OFR2 run on Hf₄CN [Cmmm] finished: density of states within about 0.2 eV of the Fermi level = 0.441 states/eV per atom
rev-vdW-DF2 run on ordered SnS₀.₅Se₁.₅ [R3̄m], 2D slab, thickness 1 layer finished: electron affinity = 5.6 eV